amorphous InGaZnO4 (cooled at 3 K/ps), O atom (bonded to 1 In, 1 Ga and 1 Zn; 3.32 Å from the defect) at an O vacancy holding one H (charge +1; as H on metal; the missing O was bonded to 1 In, 1 Ga and 1 Zn; nearest metals Ga at 1.9 Å, Zn at 1.9 Å, In at 2.2 Å, Ga at 3.5 Å and Ga at 3.5 Å)
functional: DFT-r2SCAN
remark: not checked against measurements; a learned potential made the glass; without the cell's charged background, about 0.2 eV higher per unit of positive charge; with the core hole its sign may differ
initial-state O 1s binding-energy shift (relative to its element's mean in the defect-free film): -0.24 eV
initial-state O 1s binding-energy shift (relative to the same atom without the defect): 0.15 eV

the gas-phase protolysis BBr2OH + H2O → BBr(OH)2 + HBr
functional: CCSD(T)//ωB97X-D3(BJ)
remark: the same calculation in ωB97M-V missed its lab check on activation energies; its basis overbinds saddles with such heavy atoms, so the barrier is probably too low
activation enthalpy at 298 K (from separated reactants, singlet path): 35.8 kJ/mol

m-zirconium dioxide, defect pair of substitutional magnesium on the zirconium site and an oxygen vacancy (Mg(Zr)–V(O)), charge -1, spin 1/2, on the O site with 3 Zr at a mean 2.09 Å, about C1 symmetry, nucleus: Zr with 6 O at 2.04 to 2.26 Å, with the most spin
functional: DD-PBE0 on HSE06 geometries
remark: not checked against measurements
quadrupole coupling eQVzz/h of ⁹¹Zr: -48.2 MHz

ReCl5 + CH3OH → Re(CH3O)Cl4 + HCl (gas-phase protonolysis)
functional: PW6B95-D3(BJ)//ωB97X-D3(BJ)
remark: the same calculation in ωB97M-V missed its lab check on transition metals' reaction enthalpies; strong spin-orbit coupling is left out
reaction enthalpy at 298 K: -22.9 kJ/mol

MoH2Cp2 adsorbed on Mo(321) precovered with 10.8 O per nm², lateral cell area: 1.67 nm²
functional: rev-vdW-DF2
remark: an adsorbate's ring lies on the surface, and has nearly left its metal; an adsorbed state may be short-lived; it may split as it lands
net Bader charge on the adsorbate: -1.17 e
work function change on adsorption: -0.62 eV
highest harmonic wavenumber of the adsorbate: 3153 cm-1

CHCHCCH(O)CH2CH2CC(ads) → CCHCCH(O)CH2CH2CC(ads) + H(ads) on the Ir(100) surface
functional: RPBE//rev-vdW-DF2
remark: not checked against measurements
reaction energy (each species adsorbed separately): 0.32 eV

clean monoclinic HfO2(-111) slab, surface Hf atom (bonded to 6 O, and to N of the adsorbate; 1.3 Å below the adsorbate-free surface's top heavy atom; one of 2 alike) beside reacted benzotriazole (split into C6H4N3 (on Hf) and H (on O)), 0.76 nm⁻² coverage
functional: r²SCAN+rVV10
remark: other products may be lower
shortest bond length Hf-O: 2.05 Å
longest bond length Hf-O: 2.21 Å
bond length Hf-N (to the adsorbate): 2.27 Å

atomic I adsorbed on Ni/Si-terminated NiSi(111) precovered with 1.9 (EtCp) per nm², lateral cell area: 1.54 nm²
functional: RPBE//rev-vdW-DF2
remark: the same calculation in rev-vdW-DF2 missed its lab check on clean surfaces
adsorption energy (negative if bound): -2.42 eV

substrate-free (10-10) slab of 4 cation planes cut from hexagonal La2O3 (space group P-3m1), 2×1 slab supercell, top and bottom each binding 2 H2O per 48 Å² cell, (hkl) in the 3.9 × 3.9 × 6.1 Å setting
functional: r²SCAN+rVV10
remark: not checked against measurements; sensitive to the arrangement of H
change from the bulk in the spacing between cation layers 1 and 2 (counted from the face with the higher vacuum level): -1.7 %
change from the bulk in the spacing between cation layers 2 and 3 (counted from the face with the higher vacuum level): 0.9 %
change from the bulk in the spacing between cation layers 3 and 4 (counted from the face with the higher vacuum level): -1.4 %

amorphous ternary oxide containing indium and gallium in a mole ratio of 2 to 1, O atom (bonded to 2 In and 2 Ga at 1.90 to 2.22 Å), undefected host, quenched structure no. 8
functional: LAK on r²SCAN geometries
remark: such values missed their lab check; a learned potential made the glass
quadrupole coupling C_Q of ¹⁷O: 2.39 MHz

Si3H8 adsorbed on Si-terminated MnP-type RhSi(011) (axes b < a < c) precovered with 4.4 PF3 per nm², lateral cell area: 1.58 nm²
functional: r²SCAN+rVV10//rev-vdW-DF2
remark: the same calculation in rev-vdW-DF2 missed its lab check on clean surfaces; it may split as it lands; an adsorbed state may be short-lived; it binds differently on the clean surface
change in adsorption energy from the clean surface (positive if weaker): 0.93 eV

wurtzite ZnO (10-10) slab model (space group P63mc, 6 cation layers, no substrate), 2×1, bare, 1 Be for Zn per cell (34 Å²), dopants in the topmost cation layer
functional: one-shot HSE06 on r²SCAN+rVV10 orbitals and geometries
remark: not checked against measurements
solution energy (taking up wurtzite BeO and giving off wurtzite ZnO): 0.132 eV per Be

amorphous ternary oxide containing gallium and zinc in a mole ratio of 1 to 1, Zn atom (bonded to 5 O; 3.98 Å from the defect) at an O vacancy holding one H (charge +1; as H on metal; the missing O was bonded to 1 Ga and 3 Zn; nearest metals Zn at 1.9 Å, Zn at 1.9 Å, Ga at 2.0 Å, Zn at 2.4 Å and Zn at 3.7 Å)
functional: LAK on r²SCAN geometries
remark: such values missed their lab check; a learned potential made the glass; the sign means little, as η is near 1
quadrupole coupling C_Q of ⁶⁷Zn: -23.7 MHz

thermal ALD of CuAl on Al/Cu-terminated η2-CuAl(001) (axes b < c < a) from Cu(P(CH3)3)Cp, then Al(C2H5)3, doses: 10 Pa for 2 s then 100 Pa for 10 s, with 5 s purges
functional: a mean-field microkinetic model on RPBE//rev-vdW-DF2 (worse than guessing on published processes)
remark: this model missed its lab check; the precursor already loosens a ligand as it lands; the model has no sink for the precursor's carbon, so any that stays limits growth; the cycles deposit an excess of the co-reactant's metal, off the film's composition, with solid C favoured; the amount may depend on the film's assumed reach; the co-reactant alone keeps depositing its own metal
net Al growth per cycle (400 °C): 56 atoms/nm²
net Cu growth per cycle (400 °C): 17 atoms/nm²

amorphous GeO2, reaction Ge-O + HBr → Ge-Br + H-O of one molecule with one Ge-O bond, at one 1.74 Å bond picked for a low product, with the attacked Ge bonded to 4 O, and the leaving O to 2 Ge at an angle of 136° to the bond, with the molecule beside it, before it reacts
functional: r²SCAN+rVV10
remark: a learned potential made the glass
Bader charge of the attacked Ge: 2.49 e
Bader charge of the leaving O: -1.26 e
Bader charge of the molecule's Br: -0.15 e
Bader charge of the transferred H: 0.17 e

chlorine-doped anatase TiO2 (I41/amd), 0.781% O-site substitution, 4.6×10²⁰ cm⁻³, supercell with periodic neutral dopants, lattice constants from r2SCAN for the undoped host, m site, no spin-orbit
functional: LAK on r²SCAN geometries
remark: the same calculation in HSE06 missed its lab check; another form is close in energy, and other methods may prefer it
Fermi level above the valence band edge: 2.989 eV
optical effective mass of the electrons: 0.831 m_e
unscreened plasma energy: 0.871 eV

pristine Al(111), band of the rock of CH3 bonded to Si (the highest in wavenumber of 3 such; 3 modes per cell) at the reacting site after the step SiMe3(NMe2) → SiMe3* + NMe2*, A_cell = 1.1 nm²
functional: r²SCAN+rVV10
remark: such values missed their lab check in r2SCAN+rVV10; the product may have lower forms
harmonic wavenumber of the band's lowest mode: 824 cm-1
harmonic wavenumber of the band's highest mode: 841 cm-1

NH3 adsorbate on a Sc/Si-terminated ScSi(010) slab (bulk axes c < a < b)
functional: optB88-vdW//rev-vdW-DF2
remark: the same calculation in rev-vdW-DF2 missed its lab check on binding energies
harmonic free energy of adsorption at 10 Pa (200 °C): 0.00 eV
harmonic free energy of adsorption at 10 Pa (300 °C): 0.20 eV
harmonic free energy of adsorption at 10 Pa (400 °C): 0.40 eV

antipolar orthorhombic (Pbca) HfO2 doped with 6.25 cat.% Ba, charge-compensated by oxygen vacancies on 3.12% of the O sites, lattice-matched to the polar phase's (111) plane under 0% biaxial strain, own minimum-energy orientation, cation disorder from a single Hf30Ba2O62 SQS
functional: r²SCAN+rVV10
remark: not checked against measurements
energy relative to the polar Pca21 film: -26.9 meV per formula unit

Au_i in amorphous Zr41Si11N48, inserted into the largest voids, then relaxed, average over sites
functional: DFT-r2SCAN
remark: this method missed its lab check; a learned potential made the glass; single hops understate the barrier to diffusion
barrier of the easiest single hop: 1.01 eV
solution energy at the easiest hop's saddle (against bulk Au): 1.44 eV

Ge(001)-2×1 surface without adsorbates, band of the Ge-B stretch of BH2 bonded to two Ge (the lower in wavenumber of 2 such; one mode per cell) at the reacting site after the step BH3(g) → BH2* + H* (at the two atoms of one dimer (bare Ge and bare Ge)), A_cell = 2.6 nm²
functional: DFT-PBEsol
remark: not checked against measurements; other bonds also changed, which the equation doesn't show; the product may have lower forms; rough, from few k-points
infrared intensity (per cell, summed over both in-plane directions): 2.5 km/mol

amorphous ternary oxide containing indium and gallium in a mole ratio of 3 to 1, O atom (bonded to 2 In and 1 Ga; 3.39 Å from the defect) at interstitial H (charge -1; as H on metal; nearest metals Ga at 1.6 Å, Ga at 2.9 Å, In at 2.9 Å, In at 3.0 Å and Ga at 3.2 Å)
functional: DFT-r2SCAN
remark: such values missed their lab check; a learned potential made the glass; usually not the lowest form at this charge
quadrupole coupling C_Q of ¹⁷O: 4.17 MHz
field-gradient asymmetry η: 0.68

interstitial O near the interfaces of the ZrO2/SiO2/Si(001) structure, within the amorphous SiO2 layer, 0.9 Å from its boundary with the upper (001) face of Si (interface 1), q = +1: bound to 2 Si, q = -2: bound to 2 Si
functional: DFT-HSE06
remark: one site in one model; a metastable level; its rebonding leaves an atom further out short of a bond; the defect moves or rebonds away from this site; not converged with the cell's size; this method missed its lab check
vertical level above valence band of Si (charge +1 to 0): 0.24 eV
relaxation energy after the vertical transition (charge +1 to 0): 0.19 eV
mass-weighted displacement ΔQ between the charge states (+1/0): 2.6 amu^½ Å

reaction of the Cl⁻ anion with TaO(OH)2–OTaO(OH)2 (model compound for Ta2O5) that cleaves the Ta–O linkage in water, explicit solvation by 3 further H2O, 1 mol dm⁻³ etchant, mechanism in which the metal first coordinates the new ligand
functional: r²SCAN-D4/SMD//B3LYP-D4
remark: this method missed its lab check; includes the metal's uptake of water; the metal may hold too few waters; forms with a further bridge, which can be much lower, were left out
Gibbs energy of the product complex relative to the separated reactants (25 °C): -43.5 kJ/mol

gaseous LaCl3(CO), name: carbonyltrichlorolanthanum
functional: CCSD(T)//ωB97X-D3(BJ)
remark: not checked against measurements
vertical ionization energy: 11.11 eV
adiabatic ionization energy: 10.08 eV
vertical electron affinity: 0.51 eV
adiabatic electron affinity: 1.70 eV
anion vertical detachment energy: 2.41 eV

gaseous CoS2, name: cobalt disulfide
functional: G0W0@ωB97X-D3(BJ)//ωB97X-D3(BJ)
remark: not checked against measurements; a ground state's spin is unsure
binding energy of occupied level 1 (counted from the highest, with levels of like energy grouped): 9.4 eV
binding energy of occupied level 2 (counted from the highest, with levels of like energy grouped): 9.8 eV
binding energy of occupied level 3 (counted from the highest, with levels of like energy grouped): 10.1 eV
binding energy of occupied level 4 (counted from the highest, with levels of like energy grouped): 10.4 eV
binding energy of occupied level 5 (counted from the highest, with levels of like energy grouped): 10.6 eV
binding energy of occupied level 6 (counted from the highest, with levels of like energy grouped): 10.7 eV

4H-SiC [P63mc], vanadium (V, which isn't a vacancy) on Si's site next to interstitial H, 4H polytype, charge 0, spin 1, on the quasi-cubic site of Si, about Cs symmetry, nucleus: Si with 4 C at 1.85 to 1.93 Å, 2.76 Å from the atom with the most spin
functional: r²SCAN on HSE06 geometries
net spin on the atom (in its Voronoi cell): 0.018 electrons

amorphous indium gallium zinc oxide with an atomic ratio of In:Ga:Zn = 1:2:1, In atom (with a share of the trapped electrons; neighbours O at 2.17, 2.26, 2.27 and 2.43 Å; nearest metal Zn at 2.80 Å; 1.64 Å from the defect) at an O vacancy (charge 0; the missing O was bonded to 1 In and 2 Zn; nearest metals Zn at 1.6 Å, In at 1.6 Å, Zn at 1.9 Å, Ga at 3.4 Å and Ga at 3.6 Å)
functional: r²SCAN ΔSCF
remark: not checked against measurements; a learned potential made the glass
core-level In 3d binding-energy shift (relative to its element's mean in the defect-free film): -0.21 eV

P21/c Hf0.5Zr0.5O2 with 3.12% of the cations replaced by Sr, charge-balanced by O vacancies at 1.56% site concentration, lattice-matched to the polar phase's (001) plane under +2% biaxial strain, own minimum-energy orientation, cation disorder from a single Zr16Hf15SrO63 SQS
functional: r²SCAN+rVV10
remark: not checked against measurements
energy relative to the polar Pca21 film: -54.9 meV per formula unit

SiH2I2* dissociation to SiHI2* + H* over Si-precovered, Si-terminated Mo3Si(110) (8.9 adatoms/nm²), lateral cell area: 1.35 nm²
functional: harmonic transition-state theory on RPBE//rev-vdW-DF2
remark: DFT didn't follow the whole path; the reactant is unbound in this method, so this means little
log10 of the forward rate constant in s⁻¹ (200 °C): 7.1
log10 of the forward rate constant in s⁻¹ (300 °C): 7.9
log10 of the forward rate constant in s⁻¹ (400 °C): 8.5

2H-aluminum nitride, cobalt interstitial defect (Co(i)), q = -1
functional: DFT-HSE06
remark: from a small supercell, whose images affect the defect strongly
on-site force constant of Co (softest direction): 16.4 eV/Å²
on-site force constant of Co (intermediate direction): 18.3 eV/Å²
on-site force constant of Co (stiffest direction): 18.3 eV/Å²

zinc-blende gallium arsenide, defect pair of an arsenic antisite on the gallium site and substitutional boron on the gallium site (As(Ga)–B(Ga)), charge +1, spin 1/2, about Cs symmetry, nucleus: As with 3 Ga at 2.46 to 2.47 Å and 1 As at 2.57 Å, 4.5 Å from the atom with the most spin
functional: r²SCAN on HSE06 geometries
quadrupole coupling eQVzz/h of ⁷⁵As: 121 MHz
net spin on the atom (in its Voronoi cell): 0.210 electrons